Compound & Space group & Case & Functional & Transition level (2+/4+) above E$_v$ [eV] & Transition level (2+/4+) below E$_c$ [eV] & Transition level (0/2+) above E$_v$ [eV] & Transition level (0/2+) below E$_c$ [eV] & Transition level (2-/0) above E$_v$ [eV] & Transition level (2-/0) below E$_c$ [eV] \\
\hline
Cd$_3$HgSe$_4$ & No. 215 & vacancy on the Cd sublattice & HSE & 0.00 & 1.06 & 0.37 & 0.70 & 0.73 & 0.34 \\